Computed values

* InGa2P3 in P3m1: PET-OMAD-S (machine-learned potential) volume 22 Å³/atom